Li6O6Os in No. 148
functional: DFT (r2SCAN)
crystal density: 4.52 g/cc
decomposition energy (negative if stable): -7 meV/atom
cohesive energy (E_coh): 4.54 eV per atom

Na7(CO3)2F3 in P-6
functional: DFT (r2SCAN)
crystal density: 2.54 g/cc
decomposition energy (negative if stable): 44 meV/atom
cohesive energy (E_coh): 4.55 eV per atom

MnGe4Te5 in Cm
functional: DFT (r2SCAN)
crystal density: 6.05 g/cc
decomposition energy (negative if stable): 56 meV/atom
cohesive energy (E_coh): 3.12 eV per atom

ordered Sr0.5Ca2.5P2 in No. 10
functional: LAK
crystal density: 2.45 g/cc
decomposition energy (negative if stable): 15 meV/atom

As2NbNi in No. 62
functional: DFT (r2SCAN)
crystal density: 8.11 g/cc
decomposition energy (negative if stable): -3 meV/atom
cohesive energy (E_coh): 4.75 eV per atom
DOS at E_F: 0.38 per eV per atom

CsCuF6 in No. 166
functional: DFT (r2SCAN)
crystal density: 3.82 g/cc
decomposition energy (negative if stable): 35 meV/atom
cohesive energy (E_coh): 2.87 eV per atom

Ta2PdB2 in P4/mbm
functional: DFT (PBE)
crystal density: 13.36 g/cc
decomposition energy (negative if stable): 171 meV/atom
cohesive energy (E_coh): 7.04 eV per atom
DOS at E_F: 0.46 per eV per atom

Br3RhTe6 in No. 167, non-spin-polarized
functional: DFT (PBE)
crystal density: 5.92 g/cc
cohesive energy (E_coh): 2.71 eV per atom

B4Mg in No. 62
functional: DFT (PBE)
crystal density: 2.51 g/cc
decomposition energy (negative if stable): -9 meV/atom
cohesive energy (E_coh): 5.44 eV per atom
expt.: density 2.495 g/cm³ (pycnometry)

MnOsO4 in Cmmm
functional: DFT (r2SCAN)
crystal density: 8.43 g/cc
cohesive energy (E_coh): 5.33 eV per atom
DOS at E_F: 0.38 per eV per atom

CsNaO6V2 in No. 15
functional: DFT (r2SCAN)
crystal density: 3.51 g/cc
decomposition energy (negative if stable): 10 meV/atom
cohesive energy (E_coh): 5.33 eV per atom

GaIrSe in No. 14, non-spin-polarized
functional: r²SCAN+rVV10
crystal density: 10.86 g/cc
cohesive energy (E_coh): 4.85 eV per atom

LiTlF2 in C2/c
functional: DFT (PBE)
crystal density: 6.32 g/cc
decomposition energy (negative if stable): 38 meV/atom
cohesive energy (E_coh): 3.79 eV per atom

KIrO3 in Fd-3m
functional: DFT (PBE)
crystal density: 6.59 g/cc
decomposition energy (negative if stable): 52 meV/atom
cohesive energy (E_coh): 4.57 eV per atom
DOS at E_F: 0.61 per eV per atom
expt.: KIrO3 (KSbO3 type, Pn-3): density 6.5 g/cm³

Ac2O6Ra3 in No. 164
functional: DFT (r2SCAN)
crystal density: 8.74 g/cc
cohesive energy (E_coh): 5.60 eV per atom

LiPd2B2 in I4/mmm
functional: DFT (r2SCAN)
crystal density: 7.03 g/cc
decomposition energy (negative if stable): 129 meV/atom
cohesive energy (E_coh): 4.64 eV per atom
DOS at E_F: 0.26 per eV per atom

hexagonal Gd2O2S
functional: DFT (PBE)
crystal density: 7.25 g/cc
decomposition energy (negative if stable): -102 meV/atom
cohesive energy (E_coh): 6.47 eV per atom
expt.: density 7.34 g/cm³

PtTl2 in No. 140
functional: DFT (r2SCAN)
crystal density: 13.90 g/cc
cohesive energy (E_coh): 3.38 eV per atom
DOS at E_F: 0.41 per eV per atom

CrLa2O8Tc in No. 2
functional: PBE+U
crystal density: 5.68 g/cc

F6LuTl3 in No. 14, non-spin-polarized
functional: DFT (PBE)
crystal density: 7.02 g/cc
cohesive energy (E_coh): 4.39 eV per atom

tetragonal BeO4S
functional: DFT (PBE)
crystal density: 2.36 g/cc
cohesive energy (E_coh): 5.03 eV per atom
expt.: density 2.443 g/cm³ (tetragonal, 298 K)

Cs2MgO4Sn in No. 82
functional: DFT (r2SCAN)
crystal density: 4.90 g/cc
decomposition energy (negative if stable): 56 meV/atom

AuHf3N in No. 167
functional: DFT (PBE)
crystal density: 14.45 g/cc
cohesive energy (E_coh): 6.43 eV per atom
DOS at E_F: 0.62 per eV per atom

CoCs2MnO4 in No. 82
functional: DFT (r2SCAN)
crystal density: 5.08 g/cc
decomposition energy (negative if stable): 54 meV/atom
cohesive energy (E_coh): 4.26 eV per atom

NOV2 in No. 166
functional: DFT (PBE)
crystal density: 5.89 g/cc
decomposition energy (negative if stable): 209 meV/atom
cohesive energy (E_coh): 6.16 eV per atom
DOS at E_F: 0.83 per eV per atom

F6FePtRb in No. 216
functional: r²SCAN+U
crystal density: 5.25 g/cc
decomposition energy (negative if stable): 204 meV/atom

KNO5Si3 in No. 4
functional: DFT (r2SCAN)
crystal density: 2.58 g/cc
decomposition energy (negative if stable): 36 meV/atom
cohesive energy (E_coh): 5.95 eV per atom

Br6HfIn2 in No. 225
functional: r²SCAN+rVV10
crystal density: 5.24 g/cc
decomposition energy (negative if stable): 16 meV/atom
cohesive energy (E_coh): 3.55 eV per atom

AgRbSe in No. 194
functional: DFT (PBE)
crystal density: 4.87 g/cc
decomposition energy (negative if stable): -37 meV/atom
cohesive energy (E_coh): 2.67 eV per atom

LaPtAl2 in Cmcm
functional: DFT (PBE)
crystal density: 7.51 g/cc
decomposition energy (negative if stable): -24 meV/atom
cohesive energy (E_coh): 5.09 eV per atom
DOS at E_F: 0.47 per eV per atom

Li2SrCaH6 in R32
functional: r²SCAN+rVV10
crystal density: 2.39 g/cc
decomposition energy (negative if stable): 20 meV/atom
cohesive energy (E_coh): 2.74 eV per atom

BaBeCoO4 in P63
functional: r²SCAN+U
crystal density: 4.59 g/cc
decomposition energy (negative if stable): 113 meV/atom